low-density amorphous structure of InGaZnO4 at 5.53 grams per cubic centimetre, O atom (bonded to 3 Ga; 3.31 Å from the defect) at an O vacancy holding two H (charge 0; as two H on metals; the missing O was bonded to 1 Ga and 2 Zn; nearest metals Zn at 1.7 Å, Ga at 2.2 Å, Zn at 2.6 Å, Zn at 3.3 Å and Ga at 3.7 Å) by DFT-r2SCAN (remark: such values missed their lab check; a learned potential made the glass; includes a lasting rearrangement of the glass) -> quadrupole coupling C_Q of ¹⁷O 4.80 MHz, field-gradient asymmetry η 0.68